First-principles data

amorphous SiO2 with 4.1 OH per nm², reaction C5H9O2* + H2O → tBuCOOH + OH* at a full inhibitor layer of pivalic acid (bound by tBuCOOH + OH* → C5H9O2* + H2O; 2.8 per nm²), 1.45 nm² cell, gas at 10 Pa by transition-state theory on rev-vdW-DF2//r²SCAN+rVV10 (remark: r2SCAN+rVV10 missed its lab check on layers' densities and losses; one patch of a glass that a learned potential made; the slab has a lower form) => Arrhenius activation energy for desorption of the gaseous product at 250 °C 0.52 eV, lg(k_des/s⁻¹) for gaseous product desorption, T = 250 °C 11.7